Simulation summary

compound, space group, case, theory, mean outward shift of the defect site's first shell of neighbours [Å], largest shift of a host atom [Å]
AuInGa, "F-43m, cubic", "neutral Ga antisite on the In site, supercell of 24 atoms", PBEsol, -0.104, 0.104